Computed values

beta-sodium metaaluminate, (110)-oriented surface by r2SCAN (remark: may be polar) => γ_surf 1.54 J/m²
LaKTe2 (R-3m) by r²SCAN+rVV10 => calculated density 4.69 g/cm^3, decomposition energy ΔEd (compound minus competing phases) -90 meV atom⁻¹, cohesion energy 4.28 eV per atom
half-Heusler SnPtTi, temperature: 300 by Boltzmann equation in PET-OMat, on a structure that the potential relaxed and DFT didn't => off-diagonal share of the lattice thermal conductivity at 300 K in an MLIP-based BTE calculation 0.48 %, fractional four-phonon scattering rate Γ4/Γ_tot of heat-carrying phonons at 300 K from the Boltzmann transport equation (BTE) using an ML interatomic potential 5.6 %, phonon MFP at 50% of cumulative κL at 300 K from the Boltzmann transport equation with an MLIP 179.9 nm, a-axis lattice thermal conductivity at 300 K (BTE, machine-learned potential) 17.56 W/m-K, bb component of the lattice thermal conductivity tensor at 300 K (BTE with MLIP force constants) 17.56 W/m-K, c-axis lattice thermal conductivity at 300 K from the Boltzmann transport equation with a machine-learned potential 17.56 W/m-K
HgAg2GeTe2Se2 (C2) by r2SCAN => V/N 29.1 Å3/atom
Na2Pd6B (Fm-3m), (331) surface by r2SCAN => vacuum work function 4.00 eV
MgAg2GeTe4 (I-42m) by r²SCAN's bands fitted to HSE06's (with spin-orbit coupling) => E_CBM − E_VBM of the bands used (HSE06+SOC) 0.57 eV
LiCsBrCl (Cmcm) by HSE06 => calculated electronic band gap 6.12 eV
Sn4LiSe8 (F-43m), (211)-oriented surface by r2SCAN => γ_surf 0.23 J/m²
SnCoGe (F-43m) by r2SCAN => calculated density 8.13 g/cm^3, decomposition energy ΔEd (compound minus competing phases) 145 meV atom⁻¹, cohesion energy 3.88 eV per atom, density of states at the Fermi energy 0.48 per eV per atom
W4Ta5 (I4/mmm), (310)-oriented surface by r2SCAN => γ_surf 3.39 J/m²
NaCl-type barium telluride by PBEsol => K0 32 GPa; vs measured: bulk modulus 29.4 GPa (high-pressure x-ray diffraction)
SrBi2O7B2 (P63/m) by r²SCAN+rVV10 => formation energy from the elements -2.30 eV per atom
In2ZnSeS3 (P2/m) by a photodiode's simulation (drift-diffusion, with HSE06's gap and carriers and r²SCAN+rVV10's spectrum) => bandwidth-efficiency product 0.00 GHz, QE at 980 nm 0.00 %
Y5SiS4 (I4/m) by r2SCAN => total magnetic moment per atom 0.00 μB per atom
Ga4Te (I4/m), (211) surface by PBEsol => vacuum work function 4.24 eV
GaSr3Ge3 (C2/m) by r2SCAN => formation energy from the elements -0.63 eV per atom